Calculated properties

We ran GGA-PBEsol on trigonal In3NPSb (P3m1) and found that its density of states within about 0.2 eV of the Fermi level is 0.206 states/eV per atom, its shear modulus (Hill average) is 20.03 GPa, its Young's modulus (Hill average) is 54.23 GPa, its elastic constant C11 is 86.79 GPa, its elastic constant C12 is 45.97 GPa and its elastic constant C13 is 43.94 GPa.
When tetragonal ordered In0.5Ga0.5Te (P4/mmm) (at 1.5 GPa) is calculated with r²SCAN (remark: doubtful), the density of states within about 0.2 eV of the Fermi level is 0.426 states/eV per atom and the mean Fermi velocity is 8.155 10⁵ m/s.
When rhombohedral Ta2RuAl3 (R-3m) (on the lattice of Hf2RuAl3) is calculated with N12, the density of states within about 0.2 eV of the Fermi level is 0.802 states/eV per atom.
When cubic ZrV4W (F-43m) (at 9 GPa) is calculated with r²SCAN+rVV10, the density of states within about 0.2 eV of the Fermi level is 1.327 states/eV per atom.
When orthorhombic Mg2GaSi (Amm2) (-1.5% uniaxial strain along [100]) is calculated with TM (remark: doubtful: the cell isn't fully relaxed), the density of states within about 0.2 eV of the Fermi level is 0.215 states/eV per atom, the mean Fermi velocity is 8.391 10⁵ m/s, the energy relative to the unstrained cell is 1.364 meV/atom and the uniaxial stress, positive in tension is -1.825 GPa.
We ran HSE on tetragonal Rh5Cd (P4/mmm) (+1.2% uniaxial strain along [110]) and found that its density of states within about 0.2 eV of the Fermi level is 0.856 states/eV per atom, its energy relative to the unstrained cell is 1.529 meV/atom and its uniaxial stress, positive in tension is 2.902 GPa.
We ran vdW-DF2 on trigonal VNb3CN3 (P3m1) and found that its density of states within about 0.2 eV of the Fermi level is 0.479 states/eV per atom.
When cubic Lu3YO (Pm-3m) (at 0.5 GPa) is calculated with r²SCAN, the density of states within about 0.2 eV of the Fermi level is 1.262 states/eV per atom.
We ran HSE on tetragonal HfAu4Zn3 (P4/mmm) and found that its density of states within about 0.2 eV of the Fermi level is 0.336 states/eV per atom.
We ran r²SCAN+SOC on tetragonal Y2BiO2 (I4/mmm) (+1.5% uniaxial strain along [100]) and found that its density of states within about 0.2 eV of the Fermi level is 0.129 states/eV per atom and its uniaxial stress, positive in tension is 0.959 GPa.
We ran HSE on cubic Zr3Sn (Pm-3m) and found that its density of states within about 0.2 eV of the Fermi level is 0.904 states/eV per atom and its mean Fermi velocity is 2.955 10⁵ m/s.
We ran MS1 on orthorhombic La2Au4Zn2GaSn (C222) and found that its density of states within about 0.2 eV of the Fermi level is 0.513 states/eV per atom.
When tetragonal LaScPt2Zn (I-4m2) (+3% biaxial strain in the (001) plane) is calculated with HSEsol, the density of states within about 0.2 eV of the Fermi level is 0.541 states/eV per atom, the energy relative to the unstrained cell is 15.06 meV/atom and the mean in-plane stress, positive in tension is 3.627 GPa.
We ran HISS+SOC on La2Zn2Sn (Immm) and found that its density of states within about 0.2 eV of the Fermi level is 0.708 states/eV per atom.
We ran r²SCAN on cubic Ti2NbZn (Fm-3m) and found that its density of states within about 0.2 eV of the Fermi level is 0.985 states/eV per atom, its mean Fermi velocity is 2.986 10⁵ m/s, its Drude plasma energy (mean over directions) is 3.976 eV and its resistivity times mean free path, ρλ (mean over directions) is 10.43 10⁻¹⁶ Ω m².
When tetragonal Mg2PdIn (P4/mmm) is calculated with WC, the density of states within about 0.2 eV of the Fermi level is 0.323 states/eV per atom and the mean Fermi velocity is 10.03 10⁵ m/s.
We ran DFT-LDA on monoclinic Hf2TiSSe5 (Cm) (at 6 GPa) and found that its density of states within about 0.2 eV of the Fermi level is 0.201 states/eV per atom.
When trigonal Ru5Ge (P-3m1) is calculated with DFT-LDA, the density of states within about 0.2 eV of the Fermi level is 1.124 states/eV per atom.
We ran optB88-vdW on Hf2CSn MAX phase and found that its density of states within about 0.2 eV of the Fermi level is 0.375 states/eV per atom.
We ran DFT-LDA on CdZnOS (P4/nmm) and found that its density of states within about 0.2 eV of the Fermi level is 0.218 states/eV per atom.
We ran HSE on cubic TiIrCoAl (F-43m) and found that its density of states within about 0.2 eV of the Fermi level is 0.205 states/eV per atom, its spin polarisation near the Fermi level is 100 % and its largest spin moment on one atom is 1.604 μB.
We ran HSE on tetragonal Ti3Cu (I4/mmm) and found that its density of states within about 0.2 eV of the Fermi level is 0.920 states/eV per atom and its mean Fermi velocity is 2.585 10⁵ m/s.
We ran OFR2 on PdNb2S4Se2 (C2/m) and found that its density of states within about 0.2 eV of the Fermi level is 0.169 states/eV per atom.
We ran vdW-DF-cx on V2AlC MAX phase (P6_3/mmc) and found that its density of states within about 0.2 eV of the Fermi level is 0.563 states/eV per atom.